formula, space group, case, theory, lowest optical phonon at the zone centre (negative if imaginary) [cm⁻¹]
Ni1 W1, P4/mmm, "-3.6% biaxial strain in (001), no Poisson relaxation", PET-OMat-S (machine-learned potential), 186.9